Simulation summary

Cd3Mg2Se3Te3Zn (Cm, no. 8)
functional: WC
remark: doubtful: it includes the strain energy of another functional's geometry
enthalpy of mixing ΔH_mix from the R3m end members MgCdSeTe and ZnCdSeTe: -0.089 meV atom⁻¹